First-principles data

| crystal | symmetry | case | functional | result |
|---|---|---|---|---|
| cubic Laves phase Al2Tb | - | - | HSE12s | average DOS within approximately ±0.4 eV of the Fermi level 1.135 states/eV per atom; spin polarization P close to the Fermi level -74.86 %; maximum site-projected spin moment 7.220 μB |
| tetragonal AlNi2O4 | I4_1/amd | Co-on-Al substitution (Co_Al), sublattice concentration 1/4 | mBEEF | average DOS within approximately ±0.4 eV of the Fermi level 0.387 states/eV per atom; spin polarization P close to the Fermi level 95.30 %; net spin magnetisation per cell 14 μB; maximum site-projected spin moment 2.379 μB |
| orthorhombic In2PtSc | Cmcm | Ga-on-In substitution (Ga_In), sublattice concentration 1/16 | hybrid DFT (HSE06) | average DOS within approximately ±0.4 eV of the Fermi level 0.330 states/eV per atom |
| tetragonal AgPd3Ca2As4 | P-4m2 | neutral As on the Ag site (As_Ag), supercell of 40 atoms | mTASK | average DOS within approximately ±0.4 eV of the Fermi level 0.314 states/eV per atom |